Computed values

Crystal & Space group & System & Theory & Remark & Defect formation energy [eV] \\
\hline
V3MnO8 & C2 & neutral O vacancy (site 1 of 4), 24-atom cell, from the pure elements & DFT-PBEsol & not the ground state & 5.3 \\
tin germanide SnGe$_{5}$ & P1 & neutral V$_{\mathrm{Ge}}$ defect (site 9 of 10), 36-atom simulation cell, Ge-rich chemical potentials & DFT-PBEsol & - & 1.3 \\
Nb2Ti3C5 & R-3m & neutral C vacancy (site 2 of 3), 40-atom cell, from the pure elements & DFT-r2SCAN & - & 0.9 \\
calcium palladium oxide CaPdO$_{3}$ & P6$_{3}$22 & neutral V$_{\mathrm{O}}$ defect, supercell size: 30 atoms, reference: pure elements & MACE-MPA-0 (machine-learned potential) & - & 2.0 \\
InGaAl2N4 & I-42m & neutral Ga vacancy, 32-atom cell, from the pure elements & DFT-HSE06 & doubtful: it includes the strain energy of another functional's geometry & 7.6 \\
Mg$_{3}$WRh$_{4}$ intermetallic & I4/mmm & neutral V$_{\mathrm{Rh}}$ defect, supercell size: 32 atoms, reference: pure elements & DFT-PBEsol & - & 2.2 \\
TiMo$_{3}$ intermetallic & Cmmm & neutral Ti$_{\mathrm{Mo}}$ defect (next to 6 Mo and 2 Ti), 36-atom simulation cell, Mo-rich chemical potentials & DFT-PBEsol & - & 0.1 \\
YAlSn$_{2}$ intermetallic & P4/mmm & neutral Y$_{\mathrm{Al}}$ defect, supercell size: 32 atoms, reference: pure elements & r2SCAN+D3(BJ) & doubtful & -1.1 \\
niobium molybdenum ruthenium nitride NbMo$_{2}$RuN$_{4}$ & P3m1 & neutral V$_{\mathrm{Ru}}$ defect, supercell size: 32 atoms, reference: pure elements & optB88-vdW & doubtful: it includes the strain energy of another functional's geometry & -2.3 \\
ZrRhZnIn intermetallic & F$\bar{4}$3m & neutral V$_{\mathrm{Rh}}$ defect, supercell size: 32 atoms, reference: pure elements & DFT-r2SCAN & - & 2.1 \\
YScPt$_{4}$Al$_{2}$ intermetallic & P$\bar{6}$m2 & neutral V$_{\mathrm{Pt}}$ defect (next to 3 Al, 4 Pt, 3 Sc and 1 Y), supercell size: 32 atoms, reference: pure elements & DFT-HSE06 & doubtful: it includes the strain energy of another functional's geometry & 2.7 \\
LaPtSn intermetallic & P31m & neutral V$_{\mathrm{Pt}}$ defect (next to 3 La and 6 Sn), supercell size: 27 atoms, reference: pure elements & DFT-PBEsol & - & 2.3 \\
NaAuS2O8 & P21/c & neutral O vacancy (site 1 of 4), 48-atom cell, from the pure elements & WC & doubtful: it includes the strain energy of another functional's geometry & 2.1 \\
ScAgZrS4 & Imma & neutral Zr vacancy, 28-atom cell, from the pure elements & PET-OMAD-S (machine-learned potential) & - & 9.1 \\
angelellite (Fe$_{4}$As$_{2}$O$_{11}$) & P$\bar{1}$ & neutral V$_{\mathrm{Fe}}$ defect (site 2 of 2), supercell size: 34 atoms, reference: pure elements & BEEF-vdW & not the ground state; doubtful: it includes the strain energy of another functional's geometry & 3.7 \\
vanadium molybdenum niobium selenide VMo$_{2}$NbSe$_{8}$ & P$\bar{6}$m2 & neutral H$_{\mathrm{i}}$ defect, supercell size: 36 atoms, reference: pure elements & r2SCAN+rVV10 & - & 0.1 \\